When platinum substituting for cobalt (Pt_Co) (12-fold site) in Co2Al5 (space group No. 194) (1 in 8) is calculated with revTPSS (remark: doubtful: it includes the strain energy of another functional's geometry), the substitution energy is -0.8 eV. When germanium substituting for nitrogen (Ge_N) in chalcopyrite-type CuPN2 (1 in 16) is calculated with r2SCAN+D3(BJ)+SOC (remark: doubtful: it includes the strain energy of another functional's geometry), the substitution energy is 4.7 eV.